First-principles data

[ωB97X-D3(BJ)] metathesis reaction MoOF₄ + Zn(C₂H₅)₂ → MoO(C₂H₅)F₃ + Zn(C₂H₅)F in the gas phase: length of the newly formed Mo–C bond in the first product = 2.11 Å, first-product Mayer bond order for the newly created Mo–C bond = 1.04, q_Hirshfeld(Mo) in product 1 = 1.02 e, Zn-F bond length in the second product (bond formed by the reaction) = 1.76 Å, Mayer bond order between the newly bonded Zn and F atoms in the second product = 0.79, q(Zn) (Hirshfeld, second product) = 0.56 e